With an independent-particle absorption spectrum with spin-orbit coupling (PBE, with HSE06's shift), we obtain for GaAuO3 (Pmma) (gap: HSE06, wavelength: 589, thickness: 500) an Abbe number including spin–orbit coupling of 9.7.